Within mBEEF, yttrium hexaboride (space group Pm-3m) (+3% uniaxial strain along [111]) is found to have a density of states within about 0.2 eV of the Fermi level of 0.115 states/eV per atom, an energy relative to the unstrained cell of 2.509 meV/atom and a uniaxial stress, positive in tension of 2.612 GPa. Hf₂VS₂Se₄ (space group Cm) (+2% biaxial strain in the (001) plane, other dimensions held) was studied in r2SCAN+D3(BJ), where its mean distance to the nearest neighbour equals 2.534 Å, its shortest distance from Se to its first shell of neighbours equals 2.488 Å and its longest distance from Se to its first shell of neighbours equals 2.768 Å. Within MACE-MPA-0 (machine-learned potential), Ru₃Ge₄ (space group C2/m) is found to have a formation energy of -0.11 eV/atom. MgZrPt (space group P-62m) was studied in r2SCAN meta-GGA, where its bulk modulus equals 129 GPa. Within TASK, TiIrSi (space group Pnma) is found to have a density of states within about 0.4 eV of the Fermi level of 0.580 states/eV per atom. Within r2SCAN meta-GGA, ordered Ba₀.₅Sr₀.₅TlI₃ (space group R3) (+1.5% uniaxial strain along [0001]) is found to have a mean transverse strain of -0.574 %. SeOH₂ (space group Pca2₁) was studied in r2SCAN+D3(BJ), where its mean electron effective mass equals 0.45 m_e. Within HSE06 hybrid DFT, Rh2CoGe (space group I4/mmm) (remark: doubtful: it includes the strain energy of another functional's geometry) is found to have a formation energy of -0.58 eV/atom. Within DFT (PBEsol), Mg2SnZnSe4 (space group C2/m) is found to have a formation energy of -0.79 eV/atom. HfTi₂PdNi₃P₄ (space group Pm) (+2% biaxial strain in the (001) plane) was studied in AM05, where its density of states within about 0.4 eV of the Fermi level equals 0.406 states/eV per atom. Zr2IrSi2 (space group Immm) was studied in PET-OMat-S (machine-learned potential), where its lowest optical phonon at the zone centre (negative if imaginary) equals 118.1 cm⁻¹. Within HSE06 hybrid DFT, MoTiGaC (space group P-3m1) is found to have a calculated band gap of 0.00 eV. Within PET-OMat-S (machine-learned potential), Ti₃MoAl₂ (space group P4/mmm) is found to have a volume of 16.2 Å³/atom. Within HSE06 hybrid DFT, PbPt₂S₃Se₃ (space group Cm) (remark: doubtful: it includes the strain energy of another functional's geometry) is found to have a formation energy of -0.30 eV/atom. Within EAM (force field), PtCu8 (space group I4/mmm) is found to have a bulk modulus of 130 GPa. Within r2SCAN meta-GGA, Cs₃TaO₂S₂ (space group Imm2) is found to have a formation energy of -1.98 eV/atom.